With r2SCAN ΔSCF on r2SCAN+rVV10 geometries, we obtain for a C atom (in C7H13HfN2; bonded to H, 2 C and Hf; one of 5 alike) of the adsorbed product of the step N-Hf(C5H5)(NMe2)2* + NH3 → N-Hf(C5H5)(NH2)(NMe2)* + HNMe2 (earlier: HfCp(NMe2)3 binds at N-H and loses NMe2 as HNMe2) on (0001)-oriented β-Si3N4 with surface concentrations of 6.0 × 10¹⁴ NH2/cm² and 6.0 × 10¹⁴ NH/cm² (coverage 0.67 per nm²) (remark: not checked against measurements; the product may have lower forms) a C 1s ΔBE relative to C bound to H, 2 C and Hf in gaseous CpHf[N(CH3)2]3 of -0.93 eV, an initial-state part of the C 1s shift (relative to C bonded to H, 2 C and Hf in gaseous HfCp(NMe2)3) of -0.22 eV and a final-state (screening) part of the C 1s shift (relative to C bonded to H, 2 C and Hf in gaseous HfCp(NMe2)3) of -0.71 eV. With HSE06 on r2SCAN geometries, we obtain for an O atom (bonded to 2 In, 1 Ga and 1 Zn; 2.44 Å from the defect) at interstitial H (charge -1; as H on metal; nearest metals Ga at 1.7 Å, Zn at 1.8 Å, Zn at 2.6 Å, In at 3.0 Å and Ga at 3.1 Å) in amorphous InGaZnO4 (cooled at 270 K/ps) (remark: such values missed their lab check; a learned potential made the glass; usually not the lowest form at this charge) a ¹⁷O quadrupolar coupling constant C_Q of 1.88 MHz. With scalar-relativistic ωB97M-V, we obtain for a two-atom system of uncharged N and In in free space (lowest electronic state found, relative to the separate atoms) (remark: not checked against measurements) an interaction potential at an internuclear distance of 1 Å of 52.36 eV, an interaction potential at an internuclear distance of 1.1 Å of 32.55 eV, an interaction potential at an internuclear distance of 1.2 Å of 19.89 eV, an interaction potential at an internuclear distance of 1.3 Å of 11.77 eV, an interaction potential at an internuclear distance of 1.4 Å of 6.607 eV and an interaction potential at an internuclear distance of 1.5 Å of 3.410 eV. With PBE0-D3(BJ)//ωB97X-D3(BJ), we obtain for the gas-phase ion-pair formation e⁻ + F2 → F⁺ + F⁻ + e⁻ (parent molecule: fluorine) (remark: not checked against measurements) a thermochemical onset at 0 K of 15.65 eV. Calculations on an intermediate of the gas-phase ligand exchange HfF4 + AlH(CH3)2 → HfHF3 + Al(CH3)2F (singlet, with both the old and the new bonds) with ωB97X-D3(BJ) yield an Al–F distance (bond formed in the reaction) of 1.83 Å and an Al-F Mayer bond order (bond formed by the reaction) of 0.57. With ωB97M-V/C-PCM//B3LYP-D4, we obtain for the GeH2F-GeH3 + F⁻ reaction in water (Ge-Ge cleavage, Ge cluster model) (3 further explicit waters, etchant at 1 mol/L, direct path with no adduct) (remark: this method missed its lab check; ωB97M-V's barriers for Ge and SiGe are far above those from measured etch rates) a Δ‡G at 25 °C (greatest increase from the reactants or any preceding local minimum) of 112.7 kJ mol⁻¹ and a log₁₀(k_TST/s⁻¹) per bond (25 °C, [etchant] = 1 M) of -7.0. With r2SCAN, we obtain for an In atom (with a share of the trapped electrons; neighbours O at 2.18, 2.18, 2.45 and 2.53 Å; nearest metal Ga at 2.67 Å; 3.57 Å from the defect) at interstitial H (charge -1; as a hydroxyl; nearest metals Ga at 2.5 Å, Ga at 2.5 Å, Ga at 2.7 Å, Ga at 3.0 Å and Ga at 3.1 Å) in amorphous In-Ga oxide (In:Ga = 1:5) (remark: not checked against measurements; a learned potential made the glass; metals trap two of the electrons, and in HSE06 such forms are almost never as stable as charge +1; includes a lasting rearrangement of the glass; without the cell's charged background, about 0.2 eV higher per unit of positive charge; with the core hole its sign may differ) an In 1s XPS binding energy shift (initial-state approximation) referenced to the mean of all In sites in the defect-free film of 0.04 eV and an initial-state contribution to the In 1s binding energy shift, referenced to the same atom with no defect present of 0.04 eV. Calculations on tetrakis(ethylmethylamido)hafnium adsorbed on a full inhibitor layer of acetylacetone (enol) (bound by Hacac → C5H7O2* + ½ H2; 2.7 per nm²) on bare W(110) (1.48 nm² cell) with transition-state theory on rev-vdW-DF2//r2SCAN+rVV10 (remark: not checked against measurements; with estimated vibrations) yield a log10(k_des/s⁻¹) for molecular desorption at 150 °C of 12.9. Calculations on a Be_Al center in alpha-Al2O3 [No. 167] (in its lowest form at each charge) with r2SCAN (remark: not checked against measurements) yield a relaxation volume ΔV_rel of the -1 charge state, Fermi energy at the valence band edge of -0.4 Å3, a relaxation volume for q = -1, E_F at the CBM of -8.3 Å3, a slope of defect formation energy vs. (001) biaxial tensile strain, charge state -1, Fermi level at VBM of -17 meV/% and a dE_f/dε (uniaxial stress ∥ [100], tensile ε > 0, q = -1, E_F = E_VBM) of -6 meV/%. With ωB97M-V//PBE0-D3(BJ), we obtain for the gas-phase reaction ZnH(vinyl) → Zn + C2H4 (remark: not checked against measurements) a ΔH_298K for the reaction of -30.6 kJ mol⁻¹, a Gibbs free energy change of the reaction at 298 K and 1 bar of -59 kJ mol⁻¹, a Gibbs free energy change of the reaction at 500 K and 1 bar of -77 kJ mol⁻¹ and a Gibbs free energy change of the reaction at 700 K and 1 bar of -95 kJ mol⁻¹. Calculations on gaseous SbFBr⁺ (singlet, cation of: bromofluoroantimony) with ωB97X-D3(BJ) yield a stockholder (Hirshfeld) charge on Sb of 1.01 e, a stockholder (Hirshfeld) charge on F of -0.16 e and a stockholder (Hirshfeld) charge on Br of 0.15 e. Calculations on zirconium at the (10-12)[1-210] symmetric tilt grain boundary in hcp ruthenium (one solute atom per 0.69 nm²) with r2SCAN (remark: only its sign was checked against measurements) yield a Rice-Wang change in cleavage work per impurity atom (negative when embrittling), impurity left in place on cleavage of -0.21 eV and a change in the Griffith work of interfacial separation due to the solute (solute left at the site where cleavage finds it) of -0.05 J/m². Calculations on a germanium dangling bond back-bonded to three germanium atoms near the interface of GeO2 with Ge(001) (0.9 Å into the Ge from interface 1, total charge +1, reaction: Ge-H + H in a bond of the channel → bare Ge + H2) with r2SCAN (remark: one path at one site in one model; an end point may not be fully relaxed; the path dips below its end; a lower spin state wasn't relaxed; not checked against measurements) yield a final-state energy E_FS measured from the separated neutral dangling bond, gas-phase H2 and hole at the top of the Ge valence band of 0.56 eV. With ωB97M-V/SMD//B3LYP-D4, we obtain for the first intermediate in the aqueous cleavage of the In-O bond of [In(OH)3-OSi(OH)3]⁻ (a cluster model of a silicate of In) by H3PO4 (3 further explicit waters, etchant at 1 mol/L, a path on which the metal first binds the new group; at this point: with the bond whole and a new group other than water on the metal) an In(central)–O(leaving) Wiberg index of 0.44, an IAO partial charge of the central In of 1.56 e and a leaving-oxygen IAO charge of -1.05 e. With CCSD(T)//ωB97X-D3(BJ), we obtain for gaseous PF2Br (name: bromodifluorophosphine) a VIE of 10.96 eV. With PBEsol, we obtain for rutile TiO2 ((111) film at +0.5% biaxial strain, space group C2, the ideal rutile cell's axes a ≤ b) (remark: the same calculation in PBEsol on the r2SCAN+rVV10 structure missed its lab check; its symmetry isn't settled) an optical dielectric constant along the a axis of 7.18, an ε^∞_bb of 7.18 and an ε_∞ along c of 8.76.